Simulation summary

HSE06+D3 gives C$_{6}$H$_{6}$N$_{4}$O$_{2}$ (P$\bar{1}$) (at a pressure of 4 GPa) a calculated lowest direct bandgap of 3.843 eV.
DFT (PBEsol) gives InSnO$_{3}$ (P$\bar{3}$1m) ((0001) in-plane biaxial strain of -1.6%) a calculated lowest direct bandgap of 1.349 eV.
HSE06 hybrid DFT gives BaCa$_{3}$S$_{4}$ (P4/mmm) (fixed BaSr$_{3}$S$_{4}$ cell) a calculated lowest direct bandgap of 3.353 eV.
DFT (PBEsol) predicts that 15R-SiC (R3m) has a calculated lowest direct bandgap of 3.149 eV. Measurements on SiC (3C, F-43m) find a smallest direct gap of 6.0 eV (298 K).